Computed values

HLE16 predicts that monoclinic Zn2CdMg2PbSe6 (space group Cm) (remark: doubtful) has a hole mass (harmonic mean over directions) of 2.160 m_e.

SOGGA predicts that rhombohedral SrRaSe2 (space group R-3m) has an elastic constant C13 of 30.86 GPa, an elastic constant C33 of 65.52 GPa, an elastic constant C44 of 33.58 GPa, a Poisson's ratio (Hill average) of 0.260, a longitudinal speed of sound in a polycrystal of 3.538 km/s and a transverse speed of sound in a polycrystal of 2.016 km/s.